Simulation summary

DFT (PBEsol) predicts that Zn4ZrSb2As2 (P4/mmm) (+3% biaxial strain in the (001) plane, other dimensions held) has an average nearest-neighbor distance ⟨dNN⟩ of 2.696 Å, a minimum first-shell distance around Zn of 2.648 Å and a maximum first-shell bond length around zinc of 2.866 Å.

r2SCAN meta-GGA gives marcasite ferrous disulfide (-0.8% uniaxial strain along [001]) a conduction-band effective mass of 1.58 m₀.